Calculated properties

compound  symmetry  system  functional  max. atomic spin moment m_s [μ_B]
AmOCl  P4/nmm  +2.25% uniaxial strain along [110]  AM05+U  6.115